First-principles data

H-type WSe2/MoSe2 heterobilayer with AbA/BaB stacking (bottom/top), sites lettered from the bottom, anions in capitals, strained to a common lattice, doped by two symmetric gates, carriers at 300 K, atoms held fixed by DFT (LDA) (remark: not checked against measurements) → fraction of holes in layer 1 from the bottom at p = 3×10¹³ cm⁻² 0.54, fraction of holes in layer 2 from the bottom at p = 3×10¹³ cm⁻² 0.46, fraction of holes in layer 1 from the bottom at p = 1×10¹³ cm⁻² 0.54, fraction of holes in layer 2 from the bottom at p = 1×10¹³ cm⁻² 0.46, fraction of holes in layer 1 from the bottom at p = 0.3×10¹³ cm⁻² 0.54, fraction of holes in layer 2 from the bottom at p = 0.3×10¹³ cm⁻² 0.46
4-layer stack of InSe in AbbA BccB AbbA BccB stacking, sites lettered from the bottom, anions in capitals, doped by two symmetric gates, carriers at 300 K, atoms held fixed by r2SCAN+rVV10 (remark: not checked against measurements) → fraction of holes in layer 1 from the bottom at p = 3×10¹³ cm⁻² 0.20, fraction of holes in layer 2 from the bottom at p = 3×10¹³ cm⁻² 0.30, fraction of holes in layer 3 from the bottom at p = 3×10¹³ cm⁻² 0.30, fraction of holes in layer 4 from the bottom at p = 3×10¹³ cm⁻² 0.20, fraction of holes in layer 1 from the bottom at p = 1×10¹³ cm⁻² 0.16, fraction of holes in layer 2 from the bottom at p = 1×10¹³ cm⁻² 0.33
R-type WS2/MoS2 heterobilayer (WS2 on top) with AbA CaC stacking, sites lettered from the bottom, anions in capitals, strained to a common lattice, doped by two symmetric gates, carriers at 300 K, atoms held fixed by DFT (LDA) (remark: not checked against measurements) → fraction of holes in layer 1 from the bottom at p = 3×10¹³ cm⁻² 0.49, fraction of holes in layer 2 from the bottom at p = 3×10¹³ cm⁻² 0.51, fraction of holes in layer 1 from the bottom at p = 1×10¹³ cm⁻² 0.49, fraction of holes in layer 2 from the bottom at p = 1×10¹³ cm⁻² 0.51, fraction of holes in layer 1 from the bottom at p = 0.3×10¹³ cm⁻² 0.49, fraction of holes in layer 2 from the bottom at p = 0.3×10¹³ cm⁻² 0.51
pair of In2S3 monolayers isostructural with α-In2Se3 and stacked fourfold side to fourfold side as AcBbA (lower) and BcCaB (upper), sites lettered from the bottom, anions in capitals, doped by two symmetric gates, carriers at 300 K, atoms held fixed by r2SCAN+rVV10 (remark: not checked against measurements) → fraction of holes in layer 1 from the bottom at p = 3×10¹³ cm⁻² 0.51, fraction of holes in layer 2 from the bottom at p = 3×10¹³ cm⁻² 0.49, fraction of holes in layer 1 from the bottom at p = 1×10¹³ cm⁻² 0.54, fraction of holes in layer 2 from the bottom at p = 1×10¹³ cm⁻² 0.46, fraction of holes in layer 1 from the bottom at p = 0.3×10¹³ cm⁻² 0.59, fraction of holes in layer 2 from the bottom at p = 0.3×10¹³ cm⁻² 0.41
a bilayer of WSSe (Se-W-S from the bottom) on WSSe (S-W-Se from the bottom) in AbA BcB stacking, sites lettered from the bottom, anions in capitals, doped by two symmetric gates, carriers at 300 K, atoms held fixed by r2SCAN+rVV10 (remark: not checked against measurements) → fraction of holes in layer 1 from the bottom at p = 3×10¹³ cm⁻² 0.47, fraction of holes in layer 2 from the bottom at p = 3×10¹³ cm⁻² 0.53, fraction of holes in layer 1 from the bottom at p = 1×10¹³ cm⁻² 0.46, fraction of holes in layer 2 from the bottom at p = 1×10¹³ cm⁻² 0.54, fraction of holes in layer 1 from the bottom at p = 0.3×10¹³ cm⁻² 0.45, fraction of holes in layer 2 from the bottom at p = 0.3×10¹³ cm⁻² 0.55
a parallel bilayer of MoS2 in AbA BcB stacking, sites lettered from the bottom, anions in capitals, doped by two symmetric gates, carriers at 300 K, atoms held fixed by r2SCAN+rVV10 (remark: not checked against measurements) → fraction of holes in layer 1 from the bottom at p = 3×10¹³ cm⁻² 0.47, fraction of holes in layer 2 from the bottom at p = 3×10¹³ cm⁻² 0.53, fraction of holes in layer 1 from the bottom at p = 1×10¹³ cm⁻² 0.47, fraction of holes in layer 2 from the bottom at p = 1×10¹³ cm⁻² 0.53, fraction of holes in layer 1 from the bottom at p = 0.3×10¹³ cm⁻² 0.47, fraction of holes in layer 2 from the bottom at p = 0.3×10¹³ cm⁻² 0.53
AbA/CaC/AbA-stacked 3-layer MoSe2, sites lettered from the bottom, anions in capitals, doped by two symmetric gates, carriers at 300 K, atoms held fixed by rev-vdW-DF2 (remark: not checked against measurements) → fraction of holes in layer 1 from the bottom at p = 3×10¹³ cm⁻² 0.25, fraction of holes in layer 2 from the bottom at p = 3×10¹³ cm⁻² 0.50, fraction of holes in layer 3 from the bottom at p = 3×10¹³ cm⁻² 0.25, fraction of holes in layer 1 from the bottom at p = 1×10¹³ cm⁻² 0.22, fraction of holes in layer 2 from the bottom at p = 1×10¹³ cm⁻² 0.55, fraction of holes in layer 3 from the bottom at p = 1×10¹³ cm⁻² 0.22
Bernal-stacked bilayer BN in the parallel Ab Bc configuration, sites lettered from the bottom, anions in capitals, doped by two symmetric gates, carriers at 300 K, atoms held fixed by r2SCAN+rVV10 (remark: not checked against measurements) → fraction of holes in layer 1 from the bottom at p = 3×10¹³ cm⁻² 0.64, fraction of holes in layer 2 from the bottom at p = 3×10¹³ cm⁻² 0.36, fraction of holes in layer 1 from the bottom at p = 1×10¹³ cm⁻² 0.76, fraction of holes in layer 2 from the bottom at p = 1×10¹³ cm⁻² 0.24, fraction of holes in layer 1 from the bottom at p = 0.3×10¹³ cm⁻² 0.85, fraction of holes in layer 2 from the bottom at p = 0.3×10¹³ cm⁻² 0.15